BeO (space group P42/mnm) / GGA-PBEsol / hole mass (harmonic mean over directions): 1.190 m_e / median energy of the optical transitions: 13.69 eV
CH4N2Se (space group P-42_1m), +1% isotropic strain within the (001) plane / r2SCAN+D3(BJ) (remark: doubtful) / hole mass (harmonic mean over directions): 2.246 m_e
Mg6Te5Se (space group C2/m), [001], [010] shear strain component = +3.6% / revTPSS / hole mass (harmonic mean over directions): 0.326 m_e
monoclinic Cu2SiS3, +3% (001) biaxial strain, out-of-plane dimension fixed / GGA-PBEsol / hole mass (harmonic mean over directions): 0.588 m_e / energy relative to the unstrained cell: 19.99 meV/atom / mean in-plane stress, positive in tension: 5.830 GPa
RbVBr6 (space group F-43m) / r²SCAN (remark: doubtful) / hole mass (harmonic mean over directions): 1.266 m_e
C18H10Cl2O2S2 (space group P-1), pressure: 4 GPa / r2SCAN+D3(BJ) (remark: doubtful) / hole mass (harmonic mean over directions): 2.755 m_e
BiSb3SeTe5, atomically thin sheet, uniaxially strained in-plane by +4%, normal to a shortest lattice vector, remaining dimensions unchanged / r²SCAN / hole mass (harmonic mean over directions): 0.408 m_e / energy relative to the unstrained cell: 7.692 meV/atom / uniaxial stress, positive in tension: 1.690 N/m
C3H6N8 (space group P-1) / r²SCAN (remark: doubtful) / hole mass (harmonic mean over directions): 2.665 m_e
Ag2SiSe3 (space group Cc) / GGA-PBEsol / hole mass (harmonic mean over directions): 0.211 m_e
BaBiCuS3 (space group Cmcm) / GGA-PBEsol (remark: doubtful) / hole mass (harmonic mean over directions): 2.426 m_e
In2BAl2P5 (space group I-4m2) / r²SCAN / hole mass (harmonic mean over directions): 0.281 m_e
CaZn2O3 (space group P3m1), at 3 GPa / LDA (remark: doubtful) / hole mass (harmonic mean over directions): 1.161 m_e